1. KMgF$_3$(100)/RbYS$_2$(11$\bar{2}$0) interface: r²SCAN+rVV10 with HSE06 band edges valence offset (film less substrate) -4.35 eV, conduction offset (film less substrate) 2.23 eV
2. ZrSi$_2$(001)/zinc-blende BN(110) stack: r²SCAN+rVV10 (remark: this method failed a lab check: work of separation) work of separation 1.26 J/m²